Calculated properties

With rVV10, we obtain for GeBi₂S₂Te₂ (No. 160) an enthalpy of formation of -0.27 eV atom⁻¹.

Calculations on LaCuOS (P4/nmm) with PBEsol yield an enthalpy of formation of -2.14 eV atom⁻¹.

Calculations on VPt3Se8 (P2/m) with PET-OMat-S (machine-learned potential) (remark: doubtful: it includes the strain energy of another functional's geometry) yield an enthalpy of formation of -0.40 eV atom⁻¹.

With revPBE, we obtain for In₂PdLa (No. 65) an enthalpy of formation of -0.60 eV atom⁻¹.